Computed values

Ni-Au-Ga compound Ni4AuGa3 (space group P4/mmm, no. 123); OFR2; density of states within about 0.2 eV of the Fermi level: 0.573 states/eV per atom
Cu2VS4 (space group P-42m); r2SCAN+D3(BJ); density of states within about 0.2 eV of the Fermi level: 0.773 states/eV per atom